Calculated properties

| Formula | Symmetry | Method | Result |
|---|---|---|---|
| EuRhIr | Imma, #74 | r²SCAN | theoretical band gap 0.00 eV |
| Bi2CoRuO8 | Cmmm, #65 | r2SCAN+U | quadrupole coupling size (Co) 94.8 MHz; highest NQR line (Co) 19.1 MHz; field gradient Vzz (Ru) 8.53 ×10²¹ V/m²; field gradient's asymmetry (Ru) 0.80; quadrupole coupling size (Ru) 94.9 MHz; highest NQR line (Ru) 25.9 MHz |